First-principles data

LDA + Kubo-Greenwood on PBEsol geometries gives randomly placed P atoms on Al sites in Al3Sc (Pm-3m) (5.8 per 100 lattice sites, or 8% of the Al sites, atoms at rest, averaged over directions) a ρ_res of 40.3 micro-ohm cm and a specific residual resistivity of the defects ρ0/c of 7.0 μΩ cm per % of sites.